Computed values

Ru(C6H6)(chd)* → Ru(cyclo[CCHCHCHCHCH])(chd)* + H* step on the (0001) facet of Ru with a preadsorbed CO layer of 7.5 per nm², 1.59 nm² cell, chd: 1,3-cyclohexadiene
functional: r2SCAN+rVV10//rev-vdW-DF2
remark: the same calculation in rev-vdW-DF2 missed its lab check on clean surfaces' barriers; any barrier to entering the layer is left out
energy of the transition state relative to the gas-phase reactant: -1.17 eV

the reaction CH3CH(CH3)OH* → CH3CH(CH2)OH* + H* on Mo(110) precovered with 2.7 CH2CHCH2 per nm², 1.12 nm² cell
functional: r2SCAN+rVV10//rev-vdW-DF2
remark: the same calculation in rev-vdW-DF2 missed its lab check on clean surfaces' barriers; any barrier to entering the layer is left out
energy of the transition state relative to the gas-phase reactant: 0.22 eV

the reaction Rh(acac)3* → Rh(CH3C(O)CHC(CH2)O)(acac)2* + H* on Rh(211) precovered with 5.6 CO per nm², 1.78 nm² cell, acac: acetylacetonate
functional: RPBE//rev-vdW-DF2
remark: any barrier to entering the layer is left out
energy of the transition state relative to the gas-phase reactant: 2.40 eV